Formula, Symmetry, Case, Method, Remark, Result
zincblende gallium(III) phosphide, -, "Ga self-interstitial (Gaᵢ), charge +1, atom: Ga with 4 Ga at 2.57 Å and 6 P at 2.75 to 2.76 Å, part of the defect", HSE06 ΔSCF on r2SCAN geometries, "such values missed their lab check, which had only other elements", Ga 2p core-level binding energy shift from the defect-free crystal 0.16 eV
gas-phase dissociative electron attachment e⁻ + SiH(NHtBu)2 → SiH(NHtBu)⁻ + NHtBu, -, -, r2SCAN-D4//ωB97X-D3(BJ), not checked against measurements, thermodynamic threshold (T = 0 K) 2.33 eV
a parallel bilayer of H-MoTe2 in AbA BcB stacking, -, "under a vertical pressure of 2 GPa, sites lettered from the bottom, anions in capitals", rev-vdW-DF2 with spin-orbit coupling, not checked against measurements, computed energy band gap 0.78 eV
the aqueous equilibrium [Ru(NH2OH)2(H2O)4]³⁺ ⇌ [Ru(NH2OH)2(OH)(H2O)3]²⁺ + H⁺, -, "ligand, in any protonation state: hydroxylamine", ωB97M-V/SMD//B3LYP-D4 with no outer waters and a literature proton hydration energy, this method missed its lab check; the method's mean absolute error on like measurements is 4.1 log units, acid dissociation exponent at 25 °C -7.2; standard molar Gibbs energy of reaction at 25 °C -41.3 kJ mol⁻¹
amorphous SiO₂ slab with an areal density of 4.1 OH per nm², -, "etch step (*O)3SiF + H2O(g) → (*O)2SiF(OH) + *OH (H2O breaking the Si-O back bond), Si site with initial d(Si–F) = 1.59 Å and d(Si–O) = 1.60, 1.63, 1.63 Å, 1.45 nm² supercell", HSE06-D3(BJ)//r2SCAN+rVV10, "not checked against measurements; one patch of a glass that a learned potential made; one site of one small amorphous model; the reference surface relaxed to a lower form; the surface is metastable, as it has a lower form", "adsorption energy of the reactant in the initial state, negative when bound -0.71 eV; reaction energy referenced to the separated reactants -1.14 eV; ΔE (separated reactants → product, best site) -1.19 eV"
CuNi₂Ti, "Pmmn, #59", "(001) surface on top, [100] current flow, single-crystal, purely diffuse surfaces, a the shorter of the a and b axes", r2SCAN + a Boltzmann size-effect model, not checked against measurements; its bulk resistivity comes from a calculation that missed its lab check, 295 K resistivity of a 5 nm-thick film 16.7 μΩ·cm; 295 K resistivity of a 10 nm-thick film 13.4 μΩ·cm; 295 K resistivity of a 20 nm-thick film 11.8 μΩ·cm
amorphous InGaZnO4 of low density (5.24 g/cm³), -, "Zn atom (bonded to 4 O; 3.29 Å from the defect) at interstitial H (charge +1; as a hydroxyl; nearest metals Zn at 2.4 Å, In at 2.6 Å, Zn at 2.6 Å, Zn at 2.8 Å and In at 2.9 Å)", DFT (r2SCAN), "not checked against measurements; a learned potential made the glass; without the cell's charged background, about 0.2 eV higher per unit of positive charge; with the core hole its sign may differ", initial-state Zn 1s core-level shift (CLS) from the mean Zn binding energy in the defect-free film -0.03 eV; initial-state Zn 1s core-level binding energy shift relative to the same atom in the defect-free structure 0.22 eV
the gas-phase dissociation ClF → Cl + F, -, -, CCSD(T)//ωB97X-D3(BJ), not checked against measurements, bond dissociation energy (BDE) at 0 K 2.53 eV
gas-phase reaction Ru(cyclo[CHCHCHCHN])(EtCp) + Si(OH)(NH2)3 → Ru(OSi(NH2)3)(EtCp) + cyclo[CHCHCHCHNH], -, second reactant: a molecular model of a silanol on nitride; surface modeled: silicon nitride, transition-state theory with Eckart tunneling on PBE0-D3(BJ)//ωB97X-D3(BJ), "not checked against measurements; another of the model's groups binds in the highest saddle, which may lie too low; part of the path wasn't followed, so the barrier may be higher", log₁₀[k∞(100 °C)/(cm³ molec⁻¹ s⁻¹)] -26.2; log₁₀[k∞(200 °C)/(cm³ molec⁻¹ s⁻¹)] -24.1; log₁₀[k∞(300 °C)/(cm³ molec⁻¹ s⁻¹)] -22.8; log₁₀[k∞(400 °C)/(cm³ molec⁻¹ s⁻¹)] -21.8
amorphous Al2O3 with 7.2 OH per nm², -, "O atom (in CHO2; bonded to C, and to Al of the surface) of reacted HCOOH (split into CHO2 (on Al) and H (on O)), coverage 0.90 per nm²", PBEsol ΔSCF on r2SCAN+rVV10 geometries, "not checked against measurements; one small patch, and a learned potential made the glass; the surface is metastable, as it has a lower form; other products may be lower", "EB(O 1s) − EB(O 1s, O bonded to C in HCOOH gas) -1.18 eV"
gaseous GaH3(CO)⁺, -, "doublet, cation of: carbonyltrihydridogallium", ωB97X-D3(BJ), -, ZPE correction 0.675 eV; lowest vibrational frequency in the harmonic approximation 199 1/cm; highest vibrational frequency in the harmonic approximation 2369 1/cm
Mo₃Al₈, "C2/m, #12", "C interstitial defect (Cᵢ), cell_angle_beta 101", DFT (PBEsol), not checked against measurements, "formation energy above that of the most favorable C site, at the Al-rich extreme where the formation energy of a native defect falls to zero 0.00 eV; formation energy above that of the most favorable C site, at the Mo-rich extreme where the formation energy of a native defect falls to zero 0.00 eV; formation energy relative to the most stable C site, at the midpoint of the chemical potential range 0.00 eV"
a-In–Ga–Zn–O with cation ratio In:Ga:Zn = 2:1:1, -, "In atom (neighbours O at 2.08, 2.12, 2.15 and 2.28 Å; nearest metal Ga at 3.06 Å; 1.82 Å from the defect) with the most spin in its sphere at an O vacancy (charge +1; the missing O was bonded to 3 In; nearest metals In at 1.8 Å, In at 2.1 Å, In at 2.3 Å, In at 3.1 Å and Ga at 3.3 Å)", DFT (r2SCAN), not checked against measurements; a learned potential made the glass; it may ionize in a larger cell; this method's Ga and In couplings were 30 to 70% too small in two measured radicals; the isotropic part lacks core polarization; this form is never the stable one in HSE06, ¹¹⁵In Fermi contact hyperfine coupling 3151 MHz; principal value of A(¹¹⁵In) with the smallest magnitude 3087 MHz; second-strongest principal hyperfine coupling to the indium-115 nucleus 3089 MHz; principal hyperfine parameter Aii of ¹¹⁵In (largest in magnitude) 3277 MHz
polar o-ZrO₂ with 6.25% of the cations replaced by Ba and 3.12% of the O sites left vacant as compensation, -, "(111) layer strained biaxially by 0%, random alloy modelled by a single Zr₃₀Ba₂O₆₂ SQS, no domain walls, long axis as 1 and polarization direction as 3, fluorite taken as the nonpolar reference", r2SCAN+rVV10, not checked against measurements, piezoelectric constant e33 -1.75 C m⁻²; piezoelectric constant e31 -1.60 C m⁻²; piezoelectric constant e32 -2.32 C m⁻²; piezoelectric constant e15 -0.33 C m⁻²; piezoelectric constant e24 0.52 C m⁻²
CoSi₂ (cobalt disilicide), "Fm3̄m, #225", "fluorite structure, [100] tension superimposed on a constant hydrostatic tension of 2 GPa, other stress components relaxed, stress and strain relative to the hydrostatic state", DFT (PBEsol), past the first instability in r2SCAN, true stress in tension at 60% strain 38.9 GPa; true stress in tension at 62.5% strain 38.6 GPa; true stress in tension at 65% strain 38.2 GPa
rutile germanium oxide, -, "substitutional Cl on the O site (Cl(O)), defects of charge +1 at 1 × 10²⁰ cm⁻³, no scattering by free electrons or holes", HSE06 (partly with r2SCAN force constants) + T-matrix and Boltzmann transport, "the same calculation in r2SCAN missed its lab check on dopants that give free carriers; the defect's scattering is probably a little low; rough, as an atom is too loosely held to be harmonic", mean inverse phonon lifetime at 1.5 THz from defect-induced force-constant changes alone 2.7 ns⁻¹; mean inverse phonon lifetime at 2 THz from defect-induced force-constant changes alone 10 ns⁻¹; mean inverse phonon lifetime at 3 THz from defect-induced force-constant changes alone 120 ns⁻¹; mean inverse phonon lifetime at 4 THz from defect-induced force-constant changes alone 18 ns⁻¹; mean inverse phonon lifetime at 6 THz from defect-induced force-constant changes alone 59 ns⁻¹; mean inverse phonon lifetime at 8 THz from defect-induced force-constant changes alone 53 ns⁻¹